Simulation summary

Within DFT-r2SCAN, a neutral Nb vacancy in NbCrN in P4/nmm (24-atom cell, from the pure elements) is found to have a formation energy of 3.18 eV. Within r2SCAN+rVV10, a neutral missing nitrogen atom (site 7 of 8) in In2GaAl5N8 in No. 8 (supercell size: 32 atoms, reference: pure elements) is found to have a formation energy of 4.47 eV. Within PET-OMat-S (machine-learned potential), a neutral Ga vacancy (4-fold site) in Sr2MgAg4Ga3 in P-4m2 (30-atom cell, from the pure elements) is found to have a formation energy of 1.12 eV. Within DFT (LDA), neutral gallium on the tin site in Ga5AlSn in No. 123 (supercell size: 28 atoms, reference: pure elements) (remark: doubtful: it includes the strain energy of another functional's geometry) is found to have a formation energy of 0.09 eV. Within DFT-PBEsol, a neutral native carbon interstitial in Si11C in No. 115 (48-atom supercell, Si-rich conditions) is found to have a formation energy of 1.60 eV. Within SOGGA, neutral calcium on the palladium site in CaPd2O4 in No. 88 (supercell size: 28 atoms, reference: pure elements) is found to have a formation energy of -2.80 eV. A neutral interstitial lithium atom in Ag2CuInS4 in No. 82 (supercell size: 32 atoms, reference: pure elements) was studied in MACE-MPA-0 (machine-learned potential), where its formation energy equals -2.00 eV. Within DFT-PBEsol, a neutral missing titanium atom (site 2 of 2) in Ti4VCrN6 in No. 12 (supercell size: 24 atoms, reference: pure elements) (remark: doubtful) is found to have a formation energy of 3.48 eV. Within rVV10, neutral chlorine on the selenium site (site 3 of 3) in WSe6ICl6 in No. 2 (supercell size: 28 atoms, reference: pure elements) is found to have a formation energy of -0.36 eV. Within DFT-PBEsol, a neutral missing platinum atom in W2RuPt in No. 139 (supercell size: 32 atoms, reference: pure elements) is found to have a formation energy of 4.52 eV. A neutral missing selenium atom (site 1 of 4) in In5Ga3Te4Se4 in No. 8 (supercell size: 48 atoms, reference: pure elements) was studied in PET-OMat-S+D3(BJ) (machine-learned potential), where its formation energy equals 2.18 eV. Within DFT-HSE06, a neutral missing tin atom (site 1 of 3) in Sr2Cu3ZnSn4 in No. 115 (supercell size: 30 atoms, reference: pure elements) (remark: doubtful: it includes the strain energy of another functional's geometry) is found to have a formation energy of 1.16 eV. Within r2SCAN+SOC, neutral phosphorus on the tantalum site in TaNb5As2P4 in No. 1 (supercell size: 48 atoms, reference: pure elements) (remark: doubtful: it includes the strain energy of another functional's geometry) is found to have a formation energy of 4.49 eV. A neutral O vacancy in LaCu2O4 in I41/a (28-atom cell, from the pure elements) was studied in r2SCAN+D4 (remark: doubtful: it includes the strain energy of another functional's geometry), where its formation energy equals 2.52 eV. A neutral Ba vacancy in BaCoF6 in R-3m (32-atom cell, from the pure elements) was studied in r2SCAN+rVV10 (remark: doubtful: it includes the strain energy of another functional's geometry), where its formation energy equals 14.55 eV. A neutral missing cobalt atom (next to 10 Co and 2 Ti) in TiCo8 in No. 139 (27-atom supercell, Ti-rich conditions) was studied in r2SCAN+rVV10 (remark: doubtful: it includes the strain energy of another functional's geometry), where its formation energy equals 1.62 eV. A neutral missing aluminum atom (12-fold site) in NbCoAl5 in No. 123 (supercell size: 28 atoms, reference: pure elements) was studied in DFT-r2SCAN, where its formation energy equals 1.00 eV. A neutral missing zinc atom (site 1 of 3) in MgAu6Zn5 in No. 12 (supercell size: 24 atoms, reference: pure elements) was studied in DFT-r2SCAN, where its formation energy equals 0.55 eV. Neutral gallium on the zirconium site (site 3 of 4) in Zr8Ga4CN3 in No. 164 (supercell size: 48 atoms, reference: pure elements) was studied in r2SCAN+SOC, where its formation energy equals 3.00 eV. A neutral missing indium atom in InAlBSb3 in No. 44 (supercell size: 30 atoms, reference: pure elements) was studied in optB88-vdW (remark: doubtful: it includes the strain energy of another functional's geometry), where its formation energy equals 0.08 eV. A neutral missing platinum atom in Pt2AgGa2 in No. 127 (supercell size: 30 atoms, reference: pure elements) was studied in mBEEF (remark: doubtful: it includes the strain energy of another functional's geometry), where its formation energy equals 1.80 eV. Within DFT-r2SCAN, a neutral missing tellurium atom (next to 4 Zn) in MgZn3SeTe3 in No. 8 (supercell size: 32 atoms, reference: pure elements) (remark: doubtful: it includes the strain energy of another functional's geometry) is found to have a formation energy of 3.57 eV. Within DFT (LDA), a neutral native barium interstitial in BaIrRhB2 in No. 119 (supercell size: 25 atoms, reference: pure elements) (remark: doubtful: it includes the strain energy of another functional's geometry) is found to have a formation energy of 2.90 eV. Within DFT-PBEsol, a neutral missing aluminum atom (next to 4 Sb) in Al5PAsSb3 in No. 160 (supercell size: 40 atoms, reference: pure elements) (remark: doubtful) is found to have a formation energy of 1.92 eV.